## HfTa4C5 (C2/m), (100) surface, 18.3 Å film
DFT-PBEsol results
work function Φ: 4.47 eV

## (11$\bar{2}$0)-oriented Zr$_{2}$CN surface (R$\bar{3}$m), 4.9-Å-thick slab
DFT-PBEsol results
surface energy per unit area: 3.35 J m⁻²

## Ti$_{7}$CN$_{6}$ (R$\bar{3}$m)
MACE-MPA-0 (machine-learned potential) results
elastic modulus C$_{44}$: 199.3 GPa
Hill-averaged Poisson ratio: 0.221

## Ti$_{2}$NbRu$_{3}$ (Cmmm)
PET-OMAD-S (machine-learned potential) results
incompressibility: 218 GPa

## ordered Zr$_{0.25}$Ti$_{0.75}$O$_{2}$ (P1), neutral O vacancy (site 6 of 8), 24-site supercell
hybrid DFT (HSE06) results
theoretical largest E$_{g}$ near the Fermi energy: 2.869 eV
theoretical E$_{LUMO}$ − E$_{HOMO}$: 1.047 eV

## TiNbRu$_{2}$ (P4/mmm)
DFT-PBEsol results
cell volume per atom: 14.7 Å³/atom

## Pd4Se3O (I-42m)
DFT-PBEsol results
crystallographic density D$_{x}$: 7.656 g/cm3
average nearest-neighbor distance ⟨d$_{NN}$⟩: 2.233 Å
cell parameter a: 4.809 Å
lattice parameter c: 12.73 Å
average distance from O to its 4 nearest neighbors: 2.138 Å
average distance from Se to its 4 nearest neighbors: 2.404 Å

## SrRuO$_{3}$ (I4/mcm), N substituting for O (6-fold site), 4.17% N doping
DFT (r2SCAN) results
cell parameter a: 5.555 Å
lattice parameter c: 7.901 Å
⟨d$_{NN}$⟩ (dopant site, 2-fold coordination): 1.782 Å
relative variation of the volume per atom: 0.019 %

## NiCuSi (F$\bar{4}$3m), Au substituting for Cu, 1/8 substitution
optB88-vdW results
density of states N(E) averaged over approximately E$_{F}$ ± 0.4 eV: 0.468 states/eV per atom

## GeO$_{2}$, (0001)-oriented film, t ≈ 10 Å, outermost O atoms replaced with Se
hybrid DFT (HSE06) results
remark: doubtful: the step to a band edge, which was taken from another method's bands, may not hold here
EA: 5.38 eV

## rhombohedral perovskite BiAlO$_{3}$
SevenNet-l3i5 (machine-learned potential) results
E$_{form}$: -2.09 eV per atom

## FePd (R$\bar{3}$m)
SevenNet-l3i5 (machine-learned potential) results
Voigt–Reuss–Hill shear modulus: 36.99 GPa
Hill Young's modulus E$_{H}$: 104.1 GPa
elastic modulus C$_{11}$: 276.6 GPa
elastic modulus C$_{12}$: 172.1 GPa
elastic modulus C$_{13}$: 154.3 GPa
elastic modulus C$_{33}$: 198.1 GPa

## LaOBiS$_{2}$, two-dimensional crystal
HSEsol results
E$_{vac}$ − E$_{VBM}$: 5.68 eV

## (101)-oriented NaInTe$_{2}$ surface (I4/mcm), 5.4-Å-thick slab
PBEsol+D3(BJ) results
theoretical VBM–CBM gap: 1.27 eV

## PdSbTe (P2$_{1}$3), Pt substituting for Pd, 1/8 substitution
DFT-PBE results
density of states N(E) averaged over approximately E$_{F}$ ± 0.4 eV: 0.449 states/eV per atom

## WMo5 (P2/m)
MACE-MPA-0 (machine-learned potential) results
cell volume per atom: 15.7 Å³/atom

## (010)-oriented ordered Ta$_{0.5}$Nb$_{0.5}$N surface (Pmm2), 10.3-Å-thick slab
DFT-PBEsol results
work function Φ: 4.33 eV

## ZrWSi (P31m), neutral Zr-on-W antisite, 27-atom cell, chemical potentials of the pure elements
vdW-DF results
remark: doubtful: it includes the strain energy of another functional's geometry
energy of formation: 0.04 eV

## Fe$_{2}$TaVO$_{8}$ (Amm2)
PET-OMat-S (machine-learned potential) results
Voigt–Reuss–Hill shear modulus: 44.32 GPa
Hill Young's modulus E$_{H}$: 112.2 GPa
highest zone-center phonon frequency of the computed cell: 910.5 cm⁻¹
energy relative to the composition-weighted average of FeVO$_{4}$ and FeTaO$_{4}$ in their Cmcm forms: 6.267 meV per atom
Hill-averaged Poisson ratio: 0.266
polycrystalline longitudinal sound velocity: 5.256 km/s

## (010)-oriented ScCu$_{3}$In$_{2}$O$_{6}$ surface (C2/m), 4.9-Å-thick slab
r²SCAN+D3(BJ)-ATM results
E$_{vac}$ − E$_{VBM}$: 4.54 eV

## Zr2GeSiO8 (I-4)
HSE06@PBE results
theoretical VBM–CBM gap: 6.03 eV

## (001)-oriented SnZnSi$_{2}$O$_{6}$ surface (C2/c), 7.7-Å-thick slab
DFT (r2SCAN) results
surface energy per unit area: 0.84 J m⁻²

## ScAlO$_{3}$ (R3c)
SevenNet-0 (machine-learned potential) results
E$_{form}$: -3.28 eV per atom

## ordered GaTe$_{0.5}$Se$_{0.5}$ (P$\bar{3}$m1), two-dimensional crystal, 3-layer stack
PBE+D3(BJ) results
remark: doubtful
E$_{vac}$ − E$_{VBM}$: 5.18 eV

## Ga$_{3}$AlSb$_{2}$As$_{2}$ (Pm)
DFT-PBEsol results
remark: doubtful: the gap is so narrow that the bands may be inverted
CBM effective mass: 0.03 mₑ

## (010)-oriented Sc$_{2}$TiSiO$_{7}$ surface (Cm), 4.3-Å-thick slab
DFT-PBE results
EA: 2.07 eV

## B1 YSe
DFT (r2SCAN) results
cell parameter a: 5.759 Å
experiment: a = 5.703 Å (rock-salt)

## (110)-oriented B3 AlSb surface, 10.9-Å-thick slab
hybrid DFT (HSE06) results
E$_{vac}$ − E$_{VBM}$: 5.28 eV
experiment: ionisation energy = 5.15 eV (single crystal, (110) face, photoelectric threshold)

## Bi2 S1 Se1 Te1 (R3m), sheet, 1 layer thick
HSE06@PBE results
theoretical E$_{g}$^dir: 1.689 eV

## ordered Ta$_{0.5}$Nb$_{0.5}$Te$_{4}$ (P422)
DFT-PBE results
E$_{form}$: -0.33 eV per atom

## (101)-oriented Bi$_{2}$O$_{2}$Se surface (I4/mmm), 3.7-Å-thick slab
DFT-PBE results
surface energy per unit area: 0.28 J m⁻²

## MgZnGe$_{2}$O$_{6}$ (R3), H substituting for O (3-fold site), 1/24 substitution
SevenNet-l3i5+D3(BJ) (machine-learned potential) results
substitution energy E$_{sub}$: 4.55 eV